According to LAK on r2SCAN geometries, a Ga atom (neighbours O at 1.81, 1.85 and 1.94 Å; nearest metal Zn at 2.99 Å; 1.82 Å from the defect) with the most spin in its sphere at an O vacancy (charge +1; the missing O was bonded to 1 In, 1 Ga and 2 Zn; nearest metals Ga at 1.8 Å, Zn at 2.1 Å, Zn at 2.5 Å, In at 2.6 Å and Ga at 3.5 Å) in melt-quenched amorphous InGaZnO4 (quench rate 3 K/ps) (remark: not checked against measurements; a learned potential made the glass; it may ionize in a larger cell; the isotropic part lacks core polarization; this form is never the stable one in HSE06) has an isotropic ⁶⁹Ga hyperfine coupling of 1390 MHz, a principal ⁶⁹Ga hyperfine value (smallest in size) of 1333 MHz, a principal ⁶⁹Ga hyperfine value (middle in size) of 1335 MHz and a principal ⁶⁹Ga hyperfine value (largest in size) of 1501 MHz.